Computed values

We ran r2SCAN+rVV10 on a neutral Ca atom on In's site in bare InN(10-10) (1.61 nm² surface cell) and found that its mean length of the Ca atom's bonds to the host (in the top atomic layer) is 2.47 Å, its mean length of the Ca atom's bonds to the host (in the second atomic layer) is 2.30 Å, its mean length of the Ca atom's bonds to the host (in the third atomic layer) is 2.31 Å, its mean length of the Ca atom's bonds to the host (in the fourth atomic layer) is 2.31 Å and its mean length of the Ca atom's bonds to the host (in the sixth atomic layer) is 2.30 Å.